Simulation summary

## As₂OTe₂ (P4/nmm)
PBE results
density: 5.983 g/cm³
mean distance to the nearest neighbour: 2.513 Å
lattice constant a: 3.892 Å
lattice constant c: 15.43 Å
mean distance from the As site to its first shell of neighbours: 2.547 Å

## NiAs-type NiTe
PBEsol results
density: 8.738 g/cm³
mean distance to the nearest neighbour: 2.612 Å
lattice constant a: 3.974 Å
lattice constant c: 5.178 Å
mean distance from the Ni site to its 8 nearest neighbours: 2.623 Å
experiment: density 8.08 g/cm³ (NiAs type, powder, pycnometry), a = 3.957, c = 5.354 Å (NiAs type)

## InGa2As3 (C2221)
PBEsol results
density: 5.431 g/cm³
mean distance to the nearest neighbour: 2.484 Å
lattice constant a: 5.814 Å
lattice constant b: 17.37 Å
lattice constant c: 5.801 Å

## Zr₃GeSi₂N₈ (Pm)
PBEsol results
density: 4.544 g/cm³
mean distance to the nearest neighbour: 1.859 Å
lattice constant a: 7.867 Å
lattice constant b: 3.221 Å
lattice constant c: 8.044 Å
β of the conventional cell: 112.7 °

## MgLu₂Al intermetallic (Fm3̄m)
PBEsol results
density: 7.424 g/cm³
mean distance to the nearest neighbour: 3.077 Å
lattice constant a: 7.107 Å
mean distance from the Lu site to its 8 nearest neighbours: 3.077 Å

## GeBiSb₃Se₇ (P3m1)
rVV10 results
density: 5.978 g/cm³
mean distance to the nearest neighbour: 2.884 Å
lattice constant a: 4.137 Å
lattice constant c: 22.48 Å
mean distance from the Se site to its first shell of neighbours: 2.953 Å

## tungsten sulfide (WS₃) (P4/nmm)
PBEsol results
density: 4.010 g/cm³
mean distance to the nearest neighbour: 2.210 Å
lattice constant a: 6.294 Å
lattice constant c: 5.853 Å
shortest distance from W to another atom: 2.117 Å

## lead hafnium niobium oxide (Pb₂HfNbO₆) (P4/mmm), P4/mmm order with 33% unlike pairs
r²SCAN results
density: 9.484 g/cm³
mean distance to the nearest neighbour: 2.205 Å

## Bi2AsSe3 (P3m1)
PBE+D3(BJ) results
density: 7.565 g/cm³
mean distance to the nearest neighbour: 2.839 Å
lattice constant a: 4.081 Å
lattice constant c: 22.22 Å
mean distance from the As site to its first shell of neighbours: 2.787 Å

## zinc-blende ZnS, -3.6% biaxial strain in the (001) plane
PBEsol results
density: 4.340 g/cm³
mean distance to the nearest neighbour: 2.299 Å
shortest distance from Zn to its first shell of neighbours: 2.299 Å
longest distance from Zn to its first shell of neighbours: 2.299 Å
strain normal to the (001) plane: 4.274 %
experiment: unstrained ZnS (β (cubic), F-43m): density 4.1 g/cm³ (theoretical density)

## PbSrSn2O6 (Pmm2)
PBE results
density: 7.395 g/cm³
mean distance to the nearest neighbour: 2.173 Å
lattice constant a: 4.120 Å
lattice constant b: 8.256 Å
lattice constant c: 4.147 Å
mean distance from the Sn site to its 6 nearest neighbours: 2.072 Å

## TiSi3O8 (P3)
PBEsol results
density: 2.049 g/cm³
mean distance to the nearest neighbour: 1.643 Å
lattice constant a: 5.214 Å
lattice constant c: 8.952 Å

## ordered Zr₀.₅Hf₀.₅O₂ (P3̄m1)
PBE+D3(BJ) results
density: 6.567 g/cm³
mean distance to the nearest neighbour: 2.111 Å
lattice constant a: 3.248 Å
lattice constant c: 9.235 Å
mean distance from the Hf site to its 6 nearest neighbours: 2.112 Å

## Os₂P₂NI (Pc)
LDA results
density: 10.44 g/cm³
mean distance to the nearest neighbour: 2.114 Å
lattice constant a: 5.769 Å
lattice constant b: 5.709 Å
lattice constant c: 5.995 Å
β of the conventional cell: 109.9 °

## magnesium zinc bismuth sulfide (MgZn₃Bi₂S) (P4/mmm)
r²SCAN results
density: 6.190 g/cm³
mean distance to the nearest neighbour: 2.736 Å
lattice constant a: 5.759 Å
lattice constant c: 5.423 Å
mean distance from the Bi site to its 6 nearest neighbours: 2.823 Å

## calcium zinc telluride (CaZnTe₂) (R3̄m)
PBEsol results
density: 5.566 g/cm³
mean distance to the nearest neighbour: 2.938 Å
lattice constant a: 4.208 Å
lattice constant c: 21.05 Å
mean distance from the Ca site to its 6 nearest neighbours: 3.129 Å